| compound | system | functional | remark | result |
|---|---|---|---|---|
| the gas-phase dissociative ionization e⁻ + RhCp(C2H4)2 → RhCp(C2H4)⁺ + C2H4 + 2 e⁻ | - | r2SCAN-D4//ωB97X-D3(BJ) | not checked against measurements | 0 K thermochemical limit for the reaction 8.40 eV |
| amorphous indium gallium zinc oxide with an atomic ratio of In:Ga:Zn = 2:1:1 | O atom (of a hydroxyl; neighbours Zn at 2.05 Å (which has 4 O), In at 2.23 Å (6 O), In at 2.25 Å (6 O); H at 0.979 Å; 0.98 Å from the defect) at interstitial H (charge -1; as a hydroxyl; nearest metals In at 2.6 Å, Zn at 2.6 Å, In at 2.6 Å, In at 2.6 Å and Zn at 2.7 Å) | r2SCAN meta-GGA | such values missed their lab check; a learned potential made the glass; it may ionize in a larger cell; metals trap two of the electrons, and in HSE06 such forms are almost never as stable as charge +1 | ¹⁷O quadrupolar coupling constant C_Q -5.75 MHz; electric field gradient asymmetry parameter 0.33 |